Calculated properties

boron solute at the Σ9 (114)[1-10] coincidence-site-lattice symmetric tilt boundary in bcc tungsten, 1 solute atom per 0.85 nm² / DFT (r2SCAN) (remark: not checked against measurements) / interstitial-solute surface segregation energy, bulk W reference, as-cleaved solute position (negative for favorable segregation): -3.72 eV